{"formula": "bare Co(0001)", "case": "ordered monolayer of the phosphonic acid C18H39O3P (R-PO(OH)2 → RPO3H* + ½ H2, R = octadecyl)", "xc": "rev-vdW-DF2", "remark": "not checked against measurements; a small difference, which magnifies errors", "reaction energy per added molecule (on going from 3.17 to 3.81 per nm², negative if favourable) [eV]": -2.7, "reaction energy per added molecule (on going from 3.81 to 4.76 per nm², negative if favourable) [eV]": -3.6}
{"formula": "clean Al(111)", "case": "ordered monolayer of the phosphonic acid C12H27O3P (R-PO(OH)2 → RPO3* + H2, R = dodecyl)", "xc": "BEEF-vdW on rev-vdW-DF2 geometries", "remark": "not checked against measurements; a thicker slab binds a little more weakly; a small difference, which magnifies errors", "reaction energy per added molecule (on going from 3.63 to 4.15 per nm², negative if favourable) [eV]": -3.3}
{"formula": "clean AlN(10-10)", "case": "ordered monolayer of the phosphonic acid C12H27O3P (R-PO(OH)2 → RPO3H* + H*, R = dodecyl, H* on a surface anion)", "xc": "optB88-vdW on rev-vdW-DF2 geometries", "remark": "not checked against measurements; a small difference, which magnifies errors; at one density or more, protons moved, so the layer isn't quite the equation's product; at one density or more, the molecules pull a cation off the surface, and may etch it", "reaction energy per added molecule (on going from 3.24 to 4.32 per nm², negative if favourable) [eV]": -4.6}
{"formula": "bare tetragonal SrTiO3(001), SrO-ended", "case": "ordered monolayer of the amine C10H6F17N (R-NH2 → RNH2*, R = 1H,1H,2H,2H-perfluorodecyl)", "xc": "optB88-vdW on rev-vdW-DF2 geometries", "remark": "not checked against measurements; a small difference, which magnifies errors", "reaction energy per added molecule (on going from 1.65 to 2.20 per nm², negative if favourable) [eV]": -1.5, "reaction energy per added molecule (on going from 2.20 to 3.30 per nm², negative if favourable) [eV]": -1.8}
{"formula": "clean tetragonal W2N(001) with the β-Mo2N structure", "case": "ordered monolayer of the carboxylic acid C5H10O2 (R-COOH → RCOO* + ½ H2, R = butyl)", "xc": "optB88-vdW on rev-vdW-DF2 geometries", "remark": "not checked against measurements; the uncoated surface has a lower, rebuilt form; a small difference, which magnifies errors", "reaction energy per added molecule (on going from 3.64 to 5.46 per nm², negative if favourable) [eV]": -3.3}
{"formula": "clean NiAl(110)", "case": "ordered monolayer of the carboxylic acid C19H38O2 (R-COOH → RCOO* + ½ H2, R = octadecyl)", "xc": "r²SCAN+rVV10 on rev-vdW-DF2 geometries", "remark": "not checked against measurements; a small difference, which magnifies errors", "reaction energy per added molecule (on going from 3.46 to 4.33 per nm², negative if favourable) [eV]": -3.3}
{"formula": "clean Cu(100)", "case": "ordered monolayer of the phosphonic acid C11H23O3P (R-PO(OH)2 → RPO3H* + ½ H2, R = undec-10-enyl)", "xc": "rev-vdW-DF2", "remark": "not checked against measurements; a small difference, which magnifies errors", "reaction energy per added molecule (on going from 3.94 to 4.51 per nm², negative if favourable) [eV]": -3.1}
{"formula": "hexagonal La2O3, clean (0001) surface", "case": "ordered monolayer of the carboxylic acid C9H18O2 (R-COOH → RCOO* + H*, R = octyl, H* on a surface anion)", "xc": "rev-vdW-DF2", "remark": "not checked against measurements; a small difference, which magnifies errors; at one density or more, includes a rearrangement of the surface", "reaction energy per added molecule (on going from 2.99 to 3.74 per nm², negative if favourable) [eV]": -2.9, "reaction energy per added molecule (on going from 3.74 to 4.99 per nm², negative if favourable) [eV]": -1.4}
{"formula": "bare Ta(110)", "case": "ordered monolayer of the alcohol C8H18O (R-OH → RO* + ½ H2, R = octyl)", "xc": "rev-vdW-DF2", "remark": "not checked against measurements; a small difference, which magnifies errors", "reaction energy per added molecule (on going from 3.72 to 4.35 per nm², negative if favourable) [eV]": -2.7, "reaction energy per added molecule (on going from 4.35 to 5.21 per nm², negative if favourable) [eV]": -2.0}
{"formula": "Si(110):H (1 H per topmost Si)", "case": "ordered monolayer of the alkene C12H7F17 (Si-H* + R-CH=CH2 → Si-CH2CH2R*, R = 1H,1H,2H,2H-perfluorodecyl)", "xc": "r²SCAN+rVV10 on rev-vdW-DF2 geometries", "remark": "not checked against measurements; a small difference, which magnifies errors", "reaction energy per added molecule (on going from 2.39 to 3.19 per nm², negative if favourable) [eV]": -2.4}
{"formula": "clean Ag(111)", "case": "ordered monolayer of the carboxylic acid C12H25NO2 (R-COOH → RCOO* + ½ H2, R = 11-aminoundecyl)", "xc": "rev-vdW-DF2", "remark": "not checked against measurements; a small difference, which magnifies errors", "reaction energy per added molecule (on going from 3.97 to 4.63 per nm², negative if favourable) [eV]": -0.8, "reaction energy per added molecule (on going from 4.63 to 5.56 per nm², negative if favourable) [eV]": -1.8}
{"formula": "clean Au(111)", "case": "ordered monolayer of the carboxylic acid C12H24O3 (R-COOH → RCOO* + ½ H2, R = 11-hydroxyundecyl)", "xc": "rev-vdW-DF2", "remark": "not checked against measurements; without the herringbone reconstruction; a small difference, which magnifies errors", "reaction energy per added molecule (on going from 3.92 to 4.58 per nm², negative if favourable) [eV]": -0.4, "reaction energy per added molecule (on going from 4.58 to 5.49 per nm², negative if favourable) [eV]": -1.3}
{"formula": "hydroxylated rutile SnO2(110), with 4.7 terminal OH and 4.7 bridging OH per nm²", "case": "ordered monolayer of the silanetriol C10H7F17O3Si (O-H* + R-Si(OH)3 → O-Si(OH)2R* + H2O, R = 1H,1H,2H,2H-perfluorodecyl)", "xc": "BEEF-vdW on rev-vdW-DF2 geometries", "remark": "not checked against measurements; sensitive to the slab's thickness; the silanes aren't cross-linked; a small difference, which magnifies errors", "reaction energy per added molecule (on going from 2.33 to 3.11 per nm², negative if favourable) [eV]": -1.2}
{"formula": "bare Ni(111)", "case": "ordered monolayer of the phosphonic acid C11H25O3P (R-PO(OH)2 → RPO3H* + ½ H2, R = undecyl)", "xc": "rev-vdW-DF2", "remark": "not checked against measurements; a small difference, which magnifies errors", "reaction energy per added molecule (on going from 3.21 to 3.85 per nm², negative if favourable) [eV]": -1.9, "reaction energy per added molecule (on going from 3.85 to 4.81 per nm², negative if favourable) [eV]": -2.9}
{"formula": "clean Pt(111)", "case": "ordered monolayer of the phosphonic acid C11H23O3P (R-PO(OH)2 → RPO3H* + ½ H2, R = undec-10-enyl)", "xc": "rev-vdW-DF2", "remark": "not checked against measurements; a small difference, which magnifies errors", "reaction energy per added molecule (on going from 3.75 to 4.28 per nm², negative if favourable) [eV]": -1.4}
{"formula": "clean RuO2(110)", "case": "ordered monolayer of the phosphonic acid C8H19O3P (R-PO(OH)2 → RPO3H* + H*, R = octyl, H* on a surface anion)", "xc": "rev-vdW-DF2", "remark": "not checked against measurements; r2SCAN+rVV10's magnetism here may be an artefact; a small difference, which magnifies errors; at one density or more, not every molecule is bonded to the surface; at one density or more, protons moved, so the layer isn't quite the equation's product; at one density or more, without spin, though the layer may be magnetic", "reaction energy per added molecule (on going from 3.40 to 5.10 per nm², negative if favourable) [eV]": -1.8}
{"formula": "clean RuAl(110)", "case": "ordered monolayer of the amine C8H19N (R-NH2 → RNH2*, R = octyl)", "xc": "rev-vdW-DF2", "remark": "not checked against measurements; r2SCAN+rVV10's magnetism here may be an artefact; a small difference, which magnifies errors", "reaction energy per added molecule (on going from 3.19 to 3.99 per nm², negative if favourable) [eV]": -1.3, "reaction energy per added molecule (on going from 3.99 to 5.32 per nm², negative if favourable) [eV]": -1.1}
{"formula": "OH-terminated α-quartz SiO2(0001) with 9.7 geminal OH groups per nm²", "case": "ordered monolayer of the aminosilane C15H36N2Si (O-H* + R-SiMe2(NMe2) → O-SiMe2R* + HNMe2, R = 11-aminoundecyl)", "xc": "BEEF-vdW on rev-vdW-DF2 geometries", "remark": "not checked against measurements; a small difference, which magnifies errors", "reaction energy per added molecule (on going from 1.95 to 2.44 per nm², negative if favourable) [eV]": -1.0, "reaction energy per added molecule (on going from 2.44 to 3.25 per nm², negative if favourable) [eV]": 1.5}
{"formula": "hydroxylated alpha-Al2O3(1-102), 4.1 terminal OH nm⁻² and 4.1 bridging OH nm⁻²", "case": "ordered monolayer of the aminosilane C8H21NSi (O-H* + R-SiMe2(NMe2) → O-SiMe2R* + HNMe2, R = butyl)", "xc": "BEEF-vdW on rev-vdW-DF2 geometries", "remark": "not checked against measurements; a small difference, which magnifies errors", "reaction energy per added molecule (on going from 2.05 to 2.74 per nm², negative if favourable) [eV]": -0.5}
{"formula": "clean Ru(10-10)", "case": "ordered monolayer of the amine C4H11N (R-NH2 → RNH2*, R = butyl)", "xc": "BEEF-vdW on rev-vdW-DF2 geometries", "remark": "not checked against measurements; a small difference, which magnifies errors", "reaction energy per added molecule (on going from 3.49 to 4.36 per nm², negative if favourable) [eV]": -0.5}